| crystal | symmetry | functional | calculated band-gap energy [eV] |
|---|---|---|---|
| ordered CdS0.25Se0.75 | P4/mmm | rVV10 | 0.00 |